Calculated properties

Formula  Case  Method  Result
transition state of the gas-phase ligand exchange Co(acac)2 + AlH(CH3)2 → CoH(acac) + Al(acac)(CH3)2  quartet path, step 2 of 2; acac: acetylacetonate  ωB97X-D3(BJ)  r(Al–O) for the bond made in the reaction 1.86 angstrom; Al-O Mayer bond order (bond formed by the reaction) 0.75
transition state for the gas-phase ligand-exchange reaction TaH2(CH3O)3 + AlH3 → TaH3(CH3O)2 + AlH2(CH3O)  on the singlet surface  ωB97X-D3(BJ)  forming Al–O bond length 2.37 angstrom; Mayer bond index for the forming Al-O bond 0.19
the product complex of the gas-phase ligand exchange Ta(CH3O)5 + Al(CH3)3 → Ta(CH3O)4(CH3) + Al(CH3O)(CH3)2  singlet  ωB97X-D3(BJ)  r(Al–O) for the bond made in the reaction 1.83 angstrom; Al-O Mayer bond order (bond formed by the reaction) 0.66